an extra He atom in amorphous Ti35Si22N43, in one cell, at the highest saddle of the easiest endless path, with nearby atoms N 1.99, Ti 1.99, N 2.03, Ti 2.30, Ti 2.43 Å away; r2SCAN (remark: a learned potential made the glass); atoms-in-molecules (AIM) net charge on the He atom -0.07 e; estimated partial volume per He atom 4.7 Å3; ΔM_tot upon adding one He atom -2.04 μ_B; maximum host-atom displacement (Ti atom) 1.00 Å
MoN [Pnma], He trapped at a vacancy of N, He next to 4 Mo and 3 N; r2SCAN; QTAIM atomic charge q(He) -0.12 e; QTAIM atomic basin volume of He 3.8 Å3
Pt (platinum) [Fm-3m, #225], He_i diffusion, He in 4-fold Pt coordination at the rate-determining saddle point for three-dimensional diffusion; r2SCAN (remark: run without spin, though r2SCAN would give the crystal moments); QTAIM atomic charge q(He) -0.07 e; QTAIM atomic basin volume of He 3.3 Å3